## NbVCP [P6$_{3}$mc, hexagonal]
r²SCAN results
bulk modulus B: 233 GPa

## Pd12Pt5Au [C2/m]
r²SCAN results
abs(m$_{spin}$) on Pd (SOC): 0.10 Bohr magnetons
abs(m$_{spin}$) on Pt (SOC): 0.13 Bohr magnetons
net spin moment with SOC: 1.82 μB per formula unit

## Ag$_{6}$ZnIn [R-3, rhombohedral]
r²SCAN results
plasma energy ħω_p: 7.61 eV
Fermi velocity v$_{F}$ (rms): 11.2 ×10⁵ m/s
product of resistivity and mean free path: 10.1 ×10⁻¹⁶ Ω m²
lowest Drude plasma frequency: 7.08 eV
Drude plasma energy (maximum over directions): 7.86 eV
ρλ along the most favorable axis: 9.47 ×10⁻¹⁶ Ω m²

## LaPtZnGe$_{2}$ [P4/nmm, tetragonal]
r²SCAN results
remark: metallic, and in good metals electrons carry most of the heat
Pugh's ductility index (B/G): 2.26
longitudinal speed of sound: 4.21 km s⁻¹
speed of sound (transverse waves): 2.22 km s⁻¹
mean sound speed: 2.48 km s⁻¹
θ$_{D}$: 273 K
κ$_{min}$: 0.66 W m-1 K-1